Formula, System, Theory, Remark, Share of the carriers on layer 3 from the bottom with 1×10¹³ holes per cm², Share of the carriers on layer 4 from the bottom with 1×10¹³ holes per cm², Share of the carriers on layer 1 from the bottom with 0.3×10¹³ holes per cm², Share of the carriers on layer 2 from the bottom with 0.3×10¹³ holes per cm², Share of the carriers on layer 3 from the bottom with 0.3×10¹³ holes per cm², Share of the carriers on layer 4 from the bottom with 0.3×10¹³ holes per cm²
a 4-layer stack of WSe2 in AbA BcB AbA BcB stacking, "sites lettered from the bottom, anions in capitals, doped by two symmetric gates, carriers at 300 K, atoms held fixed", r²SCAN+rVV10, not checked against measurements, 0.35, 0.13, 0.11, 0.42, 0.36, 0.10